Compound, Symmetry, Case, Method, Remark, Result
Pd5Sc4Zr, "P4/mmm, no. 123", "(110) slab, slab thickness = 6.8 Å", r2SCAN, -, average DOS within approximately ±0.2 eV of the Fermi level 0.694 states/eV per atom
Co2La2Mg, "Immm, no. 71", "(010) slab, slab thickness = 11.4 Å", r²SCAN+rVV10, -, average DOS within approximately ±0.2 eV of the Fermi level 0.801 states/eV per atom
Ag2Bi2Sr, "P4/nmm, no. 129", -, LDA, -, average DOS within approximately ±0.2 eV of the Fermi level 0.277 states/eV per atom
CoFeMnNi, "I-4m2, no. 119", -, HSEsol, -, average DOS within approximately ±0.2 eV of the Fermi level 0.415 states/eV per atom; spin polarization around the Fermi energy -49.85 %; maximum spin magnetic moment on a single atom 3.643 μB
InGa4Bi, P6/mmm, "(11-20) surface, 11.8 Å film", vdW-DF3-opt2, doubtful, average DOS within approximately ±0.2 eV of the Fermi level 0.464 states/eV per atom
Mg4GaSn5, P4/mmm, "(101) surface, 9.9 Å film", PBEsol, doubtful, average DOS within approximately ±0.2 eV of the Fermi level 0.489 states/eV per atom
GeNiRh2, "Fm-3m, no. 225", "(110) slab, slab thickness = 8.3 Å", HISS, "doubtful: the run may have ended in a false, metastable or unconverged electronic or spin state", average DOS within approximately ±0.2 eV of the Fermi level 0.259 states/eV per atom; spin polarization around the Fermi energy 9.96 %; maximum spin magnetic moment on a single atom 1.375 μB
B4Ir4La, "P42/n, no. 86", "(001) slab, slab thickness = 7.9 Å", r2SCAN, -, average DOS within approximately ±0.2 eV of the Fermi level 0.384 states/eV per atom
CaCoNiGe2, I-4m2, -, PBEsol, -, average DOS within approximately ±0.2 eV of the Fermi level 0.642 states/eV per atom; spin polarization around the Fermi energy 4.55 %; Hill-averaged shear modulus G_H 52.79 GPa; Young's modulus E in the Hill approximation 134.8 GPa; C11 169.3 GPa; C12 46.85 GPa
InMg5, "R32, no. 155", "(10-10) slab, slab thickness = 7.9 Å", PBEsol, -, average DOS within approximately ±0.2 eV of the Fermi level 0.457 states/eV per atom
CN4Zr5, "Immm, no. 71", -, GAM, -, average DOS within approximately ±0.2 eV of the Fermi level 0.330 states/eV per atom
AgCaPdSi2, -, "(100) thin film, thickness of about 10 Å, with substitution of the outermost Ag by Au", HSE06, -, average DOS within approximately ±0.2 eV of the Fermi level 0.390 states/eV per atom
LiSe4TiV, "Cm, no. 8", "(010) slab, slab thickness = 6.9 Å", LDA, -, average DOS within approximately ±0.2 eV of the Fermi level 0.536 states/eV per atom; spin polarization around the Fermi energy 11.02 %; maximum spin magnetic moment on a single atom 1.529 μB
LaPd2Sn2, "C2/m, no. 12", "(100) slab, slab thickness = 8.4 Å", r²SCAN+SOC, -, average DOS within approximately ±0.2 eV of the Fermi level 0.746 states/eV per atom
MoNbTiZn, "P4mm, no. 99", "(110) slab, slab thickness = 6.9 Å", LDA, -, average DOS within approximately ±0.2 eV of the Fermi level 0.982 states/eV per atom
CoHf4P, "P4/mcc, no. 124", "(101) slab, slab thickness = 8.1 Å", HSE06, -, average DOS within approximately ±0.2 eV of the Fermi level 0.540 states/eV per atom
B6HfSc2, "P6/mmm, no. 191", "(10-10) slab, slab thickness = 18.8 Å", WC, -, average DOS within approximately ±0.2 eV of the Fermi level 0.287 states/eV per atom
AgAuMn, "I4mm, no. 107", "(100) slab, slab thickness = 6.6 Å", HSE06, -, average DOS within approximately ±0.2 eV of the Fermi level 0.339 states/eV per atom; spin polarization around the Fermi energy -35.79 %; maximum spin magnetic moment on a single atom 4.561 μB
AuIn2NiPd, "P3m1, no. 156", "(11-20) slab, slab thickness = 8.8 Å", HSE06, -, average DOS within approximately ±0.2 eV of the Fermi level 0.317 states/eV per atom
AuNiPd2, "R-3m, no. 166", "(10-10) slab, slab thickness = 6.4 Å", HSE06, -, average DOS within approximately ±0.2 eV of the Fermi level 0.276 states/eV per atom; spin polarization around the Fermi energy -22.13 %; maximum spin magnetic moment on a single atom 1.447 μB
Nb2W, "I4/mmm, no. 139", "(001) slab, slab thickness = 4.9 Å", r2SCAN, doubtful, average DOS within approximately ±0.2 eV of the Fermi level 1.002 states/eV per atom
MoW8, "I4/mmm, no. 139", "(110) slab, slab thickness = 13.4 Å", HSE06, -, average DOS within approximately ±0.2 eV of the Fermi level 0.509 states/eV per atom
Pt4Sn, "I4/m, no. 87", "(110) slab, slab thickness = 8.9 Å", vdW-DF2, -, average DOS within approximately ±0.2 eV of the Fermi level 0.797 states/eV per atom
CoNi2Ru, "P-6m2, no. 187", "(11-20) slab, slab thickness = 5.1 Å", r2SCAN, -, average DOS within approximately ±0.2 eV of the Fermi level 1.054 states/eV per atom; spin polarization around the Fermi energy -44.40 %; maximum spin magnetic moment on a single atom 2.144 μB